Simulation summary

trigonal HfTiSe2Te2 (P3m1, No. 156), +1% biaxial strain parallel to (0001) by r2SCAN+rVV10 => ε⊥ (normal to the (0001) plane) -0.646 %
tetragonal Mg2Rh4ZnSi (P4/mmm, No. 123) by r²SCAN => electron-phonon resistivity at 300 K 4.7 uOhm cm
AsPTe3 (Cm) by M05-2X => theoretical VBM–CBM gap 2.44 eV
AgAlSe2 (P63/mmc) by r²SCAN => D_calc 5.244 g/cc, mean NN distance 2.492 Å, a 3.737 Å, c-axis length 15.33 Å, mean distance between the selenium site and the 4 closest atoms 2.531 Å; vs lab value: AgAlSe2 (chalcopyrite, I-42d): density = 5.07 g/cm³ (X-ray)
rhombohedral Cd6BeS7 (R3m, No. 160) by r²SCAN => theoretical VBM–CBM gap 1.65 eV
monoclinic Sn2SiGe5 (Cm, No. 8) by PBEsol => heat of formation 0.08 eV/atom
NbTi3Sb2P2 (P3m1), -1.5% uniaxial strain along [0001] by WC => D(E) averaged from about 0.2 eV below to about 0.2 eV above EF 0.420 states/eV per atom
tetragonal AgIn2AsS2 (I-4m2, No. 119), pressure: 1 GPa by HSE06 (remark: without LO-TO splitting) => top zone-centre optical mode 304 cm⁻¹
CaMg2CdO4 (Cmmm) by PBEsol => low-frequency dielectric constant 31.6
Cd2Sn2AsP3 (C2) by PET-MAD-S 1.6 (machine-learned potential) => GH 25.83 GPa, isotropic Young's modulus in the Voigt–Reuss–Hill (VRH) scheme 67.69 GPa, ν_VRH 0.310, longitudinal wave speed cL in a polycrystal 4.335 km s⁻¹, polycrystalline transverse sound velocity 2.274 km s⁻¹, elastic-constant Debye temperature TD 255.0 K
tetragonal aluminum thiophosphate (AlPS4) (I-4, No. 82) by PET-OMAD-S+D3(BJ) (machine-learned potential) => heat of formation -0.67 eV/atom
tetragonal AuH4WNS4 (I-4, No. 82), keeping the AgH4WNS4 lattice by HSE06+D3(BJ) => theoretical direct band gap 2.495 eV